Within BEEF-vdW, Pt<sub>3</sub>Pd<sub>3</sub>Ag<sub>3</sub>InGa<sub>2</sub> (Cmm2) is found to have a formation energy from the elements of -0.34 eV/atom.

AgH<sub>4</sub>WNS<sub>4</sub> (I-4) was studied in HSE06+D3(BJ), where its formation energy from the elements equals -0.44 eV/atom.

InGeTe<sub>2</sub> (R-3m) was studied in vdW-DF2, where its formation energy from the elements equals -0.19 eV/atom.

Zr<sub>2</sub>Te (P-3m1) was studied in vdW-DF-cx, where its formation energy from the elements equals -0.46 eV/atom.

SrLa<sub>2</sub>Ga<sub>3</sub> (P4/mmm) was studied in DFT (PBEsol), where its formation energy from the elements equals -0.48 eV/atom.

Within BLYP, RbMgP (P4/nmm) is found to have a formation energy from the elements of -0.80 eV/atom.

Na<sub>2</sub>CdSnBr<sub>6</sub> (R3) was studied in DFT (PBEsol), where its formation energy from the elements equals -1.22 eV/atom.

Within PET-OMat-S (machine-learned potential), CoRh<sub>4</sub>Ti<sub>5</sub> (P4/mmm) is found to have a formation energy from the elements of -0.65 eV/atom.

Ga<sub>5</sub>PAs<sub>2</sub>Sb<sub>2</sub> (R3m) was studied in rVV10 (remark: doubtful: it includes the strain energy of another functional's geometry), where its formation energy from the elements equals -0.20 eV/atom.

CaB<sub>2</sub>SiS<sub>6</sub> (P1) was studied in WC (remark: doubtful: it includes the strain energy of another functional's geometry), where its formation energy from the elements equals -0.85 eV/atom.

Within r2SCAN meta-GGA, InGa5AlSb7 (R3m) is found to have a formation energy from the elements of -0.22 eV/atom.

K<sub>2</sub>CdThS<sub>4</sub> (P2/m) was studied in r2SCAN meta-GGA, where its formation energy from the elements equals -1.67 eV/atom.

BaRh (P63/mmc) was studied in r2SCAN+rVV10, where its formation energy from the elements equals -0.18 eV/atom.

Ti<sub>2</sub>NiAl<sub>9</sub> (P-1) was studied in PET-OMat-S (machine-learned potential), where its formation energy from the elements equals -0.25 eV/atom.

Pd<sub>2</sub>PtTeS<sub>5</sub> (Cm) was studied in r2SCAN+D3(BJ), where its formation energy from the elements equals -0.39 eV/atom.

Within DFT (PBEsol), Hf6MoW2Pd3 (Cmmm) (remark: doubtful: it relaxed to a cell whose proportions differ from the given one's by over 8%) is found to have a formation energy from the elements of -0.39 eV/atom.